First-principles data

Calculations on Se_i⁰ in PtSSe in P3m1 (36 atoms per supercell, pure elements as reference) with rev-vdW-DF2 yield a defect formation energy of 1.7 eV.
Calculations on Ta_Mo⁰ (site 2 of 3) in TaNb2Mo3 in Pmma (24 atoms per supercell, pure elements as reference) with r²SCAN yield a defect formation energy of 0.1 eV.
With HSE06, we obtain for O_i⁰ in Ba3Ti2MnO9 in P-3m1 (45 atoms per supercell, pure elements as reference) (remark: doubtful: it includes the strain energy of another functional's geometry) a defect formation energy of 2.1 eV.
Calculations on W_Nb⁰ in NbWS4 in P1 (36 atoms per supercell, pure elements as reference) with SG4 (remark: doubtful: it includes the strain energy of another functional's geometry) yield a defect formation energy of 0.7 eV.
With r²SCAN-L, we obtain for a neutral Sn vacancy (site 1 of 3) in SrNb6Sn6 in P6/mmm (26-atom cell, from the pure elements) (remark: doubtful: it includes the strain energy of another functional's geometry) a defect formation energy of 3.5 eV.
Calculations on Cu_Sn⁰ (next to 3 Au and 3 In) in AuCuIn2Sn4 in P3m1 (32 atoms per supercell, pure elements as reference) with r²SCAN+SOC yield a defect formation energy of 0.5 eV.
With PBEsol, we obtain for V_P⁰ (site 2 of 2) in Ga7P6As in R3 (28 atoms per supercell, pure elements as reference) a defect formation energy of 3.5 eV.
With r²SCAN, we obtain for a neutral Al vacancy in Mg2ScAu4Al in R-3m (32-atom cell, from the pure elements) a defect formation energy of 1.3 eV.
Calculations on V_Ga⁰ in BaGa2B2O7 in Cmcm (24 atoms per supercell, pure elements as reference) with PBEsol yield a defect formation energy of 10.1 eV.
With SevenNet-l3i5 (machine-learned potential), we obtain for Co_Ti⁰ (site 2 of 3) in ScTi5Co6 in Immm (24 atoms per supercell, pure elements as reference) a defect formation energy of 0.8 eV.
With PBEsol, we obtain for a neutral Rb vacancy in Rb2ScAgF6 in Fm-3m (30-atom cell, from the pure elements) (remark: doubtful) a defect formation energy of 4.5 eV.
Calculations on Au_Ag⁰ in Au2Ag in Pnma (supercell of 24 atoms, under gold-rich conditions) with r²SCAN+SOC (remark: doubtful: it includes the strain energy of another functional's geometry) yield a defect formation energy of 0.0 eV.
With PBEsol, we obtain for Nb_Ge⁰ in Ti3Nb2Ge3 in P63/mcm (32 atoms per supercell, pure elements as reference) a defect formation energy of 3.1 eV.
With MACE-MPA-0 (machine-learned potential), we obtain for V_Ga⁰ in MgAu8Ga2 in P-1 (33 atoms per supercell, pure elements as reference) a defect formation energy of 0.7 eV.
With PET-OMat-S (machine-learned potential), we obtain for a neutral Al vacancy (next to 4 As) in Al6PAs5 in C222 (48-atom cell, from the pure elements) a defect formation energy of 4.1 eV.
With HSE06, we obtain for Zn_Hf⁰ in HfTiIr2Co2Zn2 in P-4m2 (32 atoms per supercell, pure elements as reference) (remark: doubtful: it includes the strain energy of another functional's geometry) a defect formation energy of 2.3 eV.
Calculations on K_Sn⁰ (6-fold site) in KNaSn2Cl6 in R3 (30 atoms per supercell, pure elements as reference) with PBEsol yield a defect formation energy of -1.4 eV.
With r²SCAN, we obtain for V_Br⁰ (site 2 of 3) in Li3LuBr6 in C2 (30 atoms per supercell, pure elements as reference) a defect formation energy of 4.4 eV.
With SevenNet-l3i5 (machine-learned potential), we obtain for V_Sc⁰ (next to 12 Ni and 4 Sc) in Sc3Ni8In in P3m1 (36 atoms per supercell, pure elements as reference) a defect formation energy of 2.4 eV.
Calculations on Ti_Ge⁰ in TiPdGe in P-6m2 (36 atoms per supercell, pure elements as reference) with PBEsol yield a defect formation energy of 1.8 eV.
With HSE06, we obtain for N_i⁰ in Hf3ZrN2 in P-3m1 (36 atoms per supercell, pure elements as reference) (remark: doubtful: it includes the strain energy of another functional's geometry) a defect formation energy of -3.4 eV.
Calculations on Ga_Ru⁰ (6-fold site) in Y3Ru3Ga8 in C2/m (28 atoms per supercell, pure elements as reference) with PET-OMAD-S (machine-learned potential) yield a defect formation energy of 0.0 eV.
Calculations on Se_W⁰ (next to 3 S and 3 Se) in W2SSe2Te in P3m1 (24 atoms per supercell, pure elements as reference) with rev-vdW-DF2 yield a defect formation energy of 4.7 eV.
Calculations on V_Ge⁰ in BaAuGe in P63/mmc (24 atoms per supercell, pure elements as reference) with HSE06 (remark: doubtful: it includes the strain energy of another functional's geometry) yield a defect formation energy of 0.7 eV.